{"formula": "orthorhombic CaCuAl₄ intermetallic", "sg": "Cmcm", "xc": "DFT (r2SCAN)", "shear modulus [GPa]": 57, "Young's modulus [GPa]": 137}
{"formula": "NaPdPS4", "sg": "I4/mcm", "xc": "r²SCAN+rVV10", "shear modulus [GPa]": 15, "Young's modulus [GPa]": 39}
{"formula": "cubic RuAuBe₂ intermetallic", "sg": "Fm-3m", "xc": "r²SCAN+rVV10", "shear modulus [GPa]": 117, "Young's modulus [GPa]": 296}
{"formula": "rhombohedral indium titanium nitride (In₂Ti₅N₃)", "sg": "R-3m", "xc": "DFT (r2SCAN)", "shear modulus [GPa]": 108, "Young's modulus [GPa]": 266}
{"formula": "cubic strontium palladium phosphide (SrPd₆P₂)", "sg": "Pa-3", "xc": "DFT (r2SCAN)", "shear modulus [GPa]": 38, "Young's modulus [GPa]": 104}
{"formula": "alpha-calcium difluoride", "xc": "DFT (r2SCAN)", "shear modulus [GPa]": 44, "Young's modulus [GPa]": 114, "measured": "shear modulus 41.8 GPa (fluorite), Young's modulus 98.5 GPa (polycrystal, 298 K, Irtran 3, hot-pressed)"}
{"formula": "orthorhombic vanadium manganese boride (VMn₂B₄)", "sg": "Immm", "xc": "DFT (r2SCAN)", "shear modulus [GPa]": 221, "Young's modulus [GPa]": 515}
{"formula": "Pd6Ag3Sn", "sg": "P2/m", "xc": "DFT (r2SCAN)", "shear modulus [GPa]": 41, "Young's modulus [GPa]": 112}
{"formula": "orthorhombic Y₃CBi", "sg": "Cmcm", "xc": "DFT (r2SCAN)", "shear modulus [GPa]": 45, "Young's modulus [GPa]": 112}
{"formula": "eulytite-type BGO", "xc": "DFT (r2SCAN)", "shear modulus [GPa]": 45, "Young's modulus [GPa]": 108}
{"formula": "rock-salt zirconium monocarbide", "xc": "r²SCAN+rVV10", "shear modulus [GPa]": 174, "Young's modulus [GPa]": 418, "measured": "shear modulus 165 GPa (NaCl type), Young's modulus 400 GPa (B1)"}
{"formula": "tetragonal La₂CdIn₅ intermetallic", "sg": "P4/mmm", "xc": "r²SCAN+rVV10", "shear modulus [GPa]": 37, "Young's modulus [GPa]": 91}